fcc Ir(111)/S (12.1 atoms/nm²)/fcc Ir(111) interface, from bottom to top, no twist between close-packed directions, aligned leads by DFT (r2SCAN) (remark: an idealized interface) -> mean Bader net charge q of the S atoms in the interfacial layer -0.25 e, shortest S-Ir contact 2.24 Å